Calculated properties

According to SevenNet-0 (machine-learned potential), FeNb2O6 in C2/m, No. 12 (remark: without LO-TO splitting) has a top zone-centre optical mode of 835 1/cm.

At the EAM (force field) level, AgCu5 in P4/mmm, No. 123 (remark: without LO-TO splitting) shows a top zone-centre optical mode of 253 1/cm.

At the DFT-PBEsol level, Ti3MoRu2 in P4/mmm (remark: without LO-TO splitting) shows a top zone-centre optical mode of 348 1/cm.

At the DFT-PBEsol level, MnPt2Zn8 in Immm, No. 71 (remark: not the ground state; without LO-TO splitting) shows a top zone-centre optical mode of 249 1/cm.

At the DFT-PBEsol level, V2Ni3 in Cmcm, No. 63 (remark: without LO-TO splitting) shows a top zone-centre optical mode of 294 1/cm.

At the MACE-MPA-0 (machine-learned potential) level, Ba2AlSiP in P21/m, No. 11 (remark: without LO-TO splitting) shows a top zone-centre optical mode of 420 1/cm.

At the DFT-PBEsol level, CdHg2Zn2Te5 in I-4m2 (remark: without LO-TO splitting) shows a top zone-centre optical mode of 181 1/cm.

According to PET-MAD-S 1.6 (machine-learned potential), ZrCuSn in P-6m2, No. 187 (remark: without LO-TO splitting) has a top zone-centre optical mode of 213 1/cm.

At the PET-OMat-S (machine-learned potential) level, Cr2AgS4 in C2/m (remark: without LO-TO splitting) shows a top zone-centre optical mode of 319 1/cm.

According to PET-OMAD-S (machine-learned potential), Au3InSbBi in P21/m, No. 11 (remark: doubtful: it relaxed to a cell whose proportions differ from the given one's by over 8%; without LO-TO splitting) has a top zone-centre optical mode of 152 1/cm.

According to DFT-PBEsol, ordered Cd0.4Hg0.6Te in Imm2, No. 44 (remark: without LO-TO splitting) has a top zone-centre optical mode of 151 1/cm.

According to DFT-PBEsol, Sr2MgS3 in P-3m1, No. 164 (remark: without LO-TO splitting) has a top zone-centre optical mode of 311 1/cm.